{"formula": "gas-phase dissociative electron attachment e⁻ + Rh(MeCp)(C2H4) → Rh(C2H4) + MeCp⁻", "xc": "r2SCAN-D4//ωB97X-D3(BJ)", "remark": "not checked against measurements", "thermochemical reaction threshold ΔE(0 K) [eV]": 1.77}
{"formula": "the gas-phase ion-pair formation e⁻ + WF5(NHMe) → WF5⁻ + NHMe⁺ (rearranged) + e⁻", "xc": "ωB97M-V//ωB97X-D3(BJ)", "remark": "not checked against measurements; far from the other functionals", "thermochemical reaction threshold ΔE(0 K) [eV]": 6.72}
{"formula": "SiBr3SiBr2 + Br⁺ + 2e⁻ channel in the electron ionization of gas-phase Si2Br6", "case": "parent molecule: hexabromodisilane", "xc": "PBE0-D3(BJ)//ωB97X-D3(BJ)", "remark": "not checked against measurements", "thermochemical reaction threshold ΔE(0 K) [eV]": 15.46}
{"formula": "TaF⁻ + OH channel of dissociative attachment to TaF(OH) in the gas phase", "xc": "r2SCAN-D4//ωB97X-D3(BJ)", "remark": "not checked against measurements; a ground state's spin is unsure", "thermochemical reaction threshold ΔE(0 K) [eV]": 5.02}
{"formula": "the gas-phase ion-pair formation e⁻ + PHCl → PH⁺ + Cl⁻ + e⁻", "xc": "r2SCAN-D4//ωB97X-D3(BJ)", "remark": "not checked against measurements", "thermochemical reaction threshold ΔE(0 K) [eV]": 10.20}
{"formula": "gas-phase dissociative ionization e⁻ + Me2SO2 → CH3SO2⁺ + CH3 + 2 e⁻", "case": "parent molecule: dimethyl sulfone", "xc": "CCSD(T)//ωB97X-D3(BJ)", "remark": "not checked against measurements", "thermochemical reaction threshold ΔE(0 K) [eV]": 11.74}
{"formula": "the gas-phase dissociative ionization e⁻ + GeFBr2 → GeFBr + Br⁺ + 2 e⁻", "xc": "PBE0-D3(BJ)//ωB97X-D3(BJ)", "remark": "not checked against measurements", "thermochemical reaction threshold ΔE(0 K) [eV]": 13.21}
{"formula": "gas-phase dissociative ionization e⁻ + iPrCp → C5H4 (SMILES [C]1C=CC=C1) + iPr⁺ + 2 e⁻", "case": "parent molecule: isopropylcyclopentadienyl radical", "xc": "B2GP-PLYP-D3(BJ)//ωB97X-D3(BJ)", "remark": "not checked against measurements", "thermochemical reaction threshold ΔE(0 K) [eV]": 11.64}
{"formula": "gas-phase dissociative ionization e⁻ + GeMe2Cl2 → GeMeCl2⁺ + CH3 + 2 e⁻", "xc": "CCSD(T)//ωB97X-D3(BJ)", "remark": "not checked against measurements", "thermochemical reaction threshold ΔE(0 K) [eV]": 11.09}
{"formula": "gas-phase dissociative ionization e⁻ + MgHEt → MgEt + H⁺ + 2 e⁻", "xc": "PBE0-D3(BJ)//ωB97X-D3(BJ)", "remark": "not checked against measurements", "thermochemical reaction threshold ΔE(0 K) [eV]": 16.36}
{"formula": "Mo(N2)⁻ + CO channel of dissociative attachment to Mo(CO)(N2) in the gas phase", "xc": "PBE0-D3(BJ)//ωB97X-D3(BJ)", "remark": "not checked against measurements; a ground state's spin is unsure", "thermochemical reaction threshold ΔE(0 K) [eV]": 1.10}
{"formula": "reaction HfF2(NH3)(g) + e⁻ → HfF(NH3)(g) + F⁻(g)", "xc": "B2GP-PLYP-D3(BJ)//ωB97X-D3(BJ)", "remark": "not checked against measurements; the spin-orbit correction may lower a closed shell slightly too much", "thermochemical reaction threshold ΔE(0 K) [eV]": 3.35}
{"formula": "gas-phase C2H4⁺ formation via e⁻ + TiF4(C2H4) → TiF4 + C2H4⁺ + 2e⁻", "xc": "B2GP-PLYP-D3(BJ)//ωB97X-D3(BJ)", "remark": "not checked against measurements", "thermochemical reaction threshold ΔE(0 K) [eV]": 10.44}
{"formula": "formation of the HfO⁺/I⁻ ion pair in electron collisions with free HfOI molecules", "xc": "r2SCAN-D4//ωB97X-D3(BJ)", "remark": "not checked against measurements", "thermochemical reaction threshold ΔE(0 K) [eV]": 7.87}
{"formula": "H-atom loss on electron ionization of gaseous TeHBr (products: TeBr⁺ + H + 2 e⁻)", "xc": "ωB97M-V//ωB97X-D3(BJ)", "remark": "not checked against measurements", "thermochemical reaction threshold ΔE(0 K) [eV]": 11.24}
{"formula": "the gas-phase dissociative electron attachment e⁻ + NiI → Ni⁻ + I", "xc": "B2GP-PLYP-D3(BJ)//ωB97X-D3(BJ)", "remark": "not checked against measurements; includes a large, rough spin-orbit shift", "thermochemical reaction threshold ΔE(0 K) [eV]": 1.92}
{"formula": "the gas-phase ion-pair formation e⁻ + CdS → Cd⁺ + S⁻ + e⁻", "xc": "B2GP-PLYP-D3(BJ)//ωB97X-D3(BJ)", "remark": "not checked against measurements", "thermochemical reaction threshold ΔE(0 K) [eV]": 7.83}
{"formula": "gas-phase ion-pair formation e⁻ + ZnEt(tBu) → ZnEt⁻ + tBu⁺ + e⁻", "xc": "PBE0-D3(BJ)//ωB97X-D3(BJ)", "remark": "not checked against measurements", "thermochemical reaction threshold ΔE(0 K) [eV]": 8.34}
{"formula": "formation of the Sn(OH)3⁺/F⁻ ion pair in electron collisions with free SnF(OH)3 molecules", "xc": "r2SCAN-D4//ωB97X-D3(BJ)", "remark": "not checked against measurements", "thermochemical reaction threshold ΔE(0 K) [eV]": 9.57}
{"formula": "gas-phase dissociative ionization e⁻ + nPrOH → C2H5⁺ + CH2OH + 2 e⁻", "case": "parent molecule: 1-propanol", "xc": "r2SCAN-D4//ωB97X-D3(BJ)", "thermochemical reaction threshold ΔE(0 K) [eV]": 11.52}
{"formula": "fragmentation of gaseous AlH(OH)2 into AlH(OH) and OH⁻ upon electron capture", "xc": "CCSD(T)//ωB97X-D3(BJ)", "remark": "not checked against measurements", "thermochemical reaction threshold ΔE(0 K) [eV]": 3.80}
{"formula": "the gas-phase dissociative ionization e⁻ + SiHCl2I → SiCl2I⁺ + H + 2 e⁻", "xc": "B2GP-PLYP-D3(BJ)//ωB97X-D3(BJ)", "remark": "not checked against measurements", "thermochemical reaction threshold ΔE(0 K) [eV]": 11.22}
{"formula": "gas-phase dissociative ionization e⁻ + InMe3(OH2) → InMe3⁺ + H2O + 2 e⁻", "xc": "PBE0-D3(BJ)//ωB97X-D3(BJ)", "remark": "not checked against measurements", "thermochemical reaction threshold ΔE(0 K) [eV]": 8.26}
{"formula": "gas-phase dissociative ionization e⁻ + AlH2(SMe) → AlH(SMe) + H⁺ + 2 e⁻", "xc": "B2GP-PLYP-D3(BJ)//ωB97X-D3(BJ)", "remark": "not checked against measurements", "thermochemical reaction threshold ΔE(0 K) [eV]": 17.05}
{"formula": "gas-phase dissociative ionization e⁻ + Sn(NEtMe) → Sn + NEtMe⁺ (rearranged) + 2 e⁻", "xc": "B2GP-PLYP-D3(BJ)//ωB97X-D3(BJ)", "remark": "not checked against measurements; an atom's spin-orbit lowering may be too small", "thermochemical reaction threshold ΔE(0 K) [eV]": 7.75}
{"formula": "gas-phase DEA reaction ReOF5 + e⁻ → ReOF4⁻ + F", "xc": "r2SCAN-D4//ωB97X-D3(BJ)", "remark": "not checked against measurements", "thermochemical reaction threshold ΔE(0 K) [eV]": 0.92}
{"formula": "the gas-phase dissociative electron attachment e⁻ + MoO2ClBr → MoO2Cl⁻ + Br", "xc": "r2SCAN-D4//ωB97X-D3(BJ)", "remark": "not checked against measurements; a ground state's spin is unsure", "thermochemical reaction threshold ΔE(0 K) [eV]": 1.46}
{"formula": "gas-phase DEA reaction C2F3I + e⁻ → C2F3⁻ + I", "case": "parent molecule: trifluoroiodoethylene", "xc": "r2SCAN-D4//ωB97X-D3(BJ)", "remark": "not checked against measurements", "thermochemical reaction threshold ΔE(0 K) [eV]": 0.67}
{"formula": "gas-phase DEA reaction BHBr + e⁻ → BH⁻ + Br", "xc": "PBE0-D3(BJ)//ωB97X-D3(BJ)", "remark": "not checked against measurements", "thermochemical reaction threshold ΔE(0 K) [eV]": 3.62}
{"formula": "F-atom loss on electron ionization of gaseous GeFCl (products: GeCl⁺ + F + 2 e⁻)", "xc": "ωB97M-V//ωB97X-D3(BJ)", "remark": "not checked against measurements", "thermochemical reaction threshold ΔE(0 K) [eV]": 12.75}
{"formula": "gas-phase ion-pair formation e⁻ + SiMe2(OSiMe3)2 → (CH3)2SiOSi(CH3)2OSi(CH3)3⁺ + CH3⁻ + e⁻", "case": "parent molecule: octamethyltrisiloxane", "xc": "r2SCAN-D4//ωB97X-D3(BJ)", "remark": "not checked against measurements", "thermochemical reaction threshold ΔE(0 K) [eV]": 9.46}
{"formula": "gas-phase dissociative ionization e⁻ + CF2=CFCH=CH2 → CF2CFCHCH + H⁺ + 2 e⁻", "case": "parent molecule: 1,1,2-trifluoro-1,3-butadiene", "xc": "PBE0-D3(BJ)//ωB97X-D3(BJ)", "thermochemical reaction threshold ΔE(0 K) [eV]": 18.32}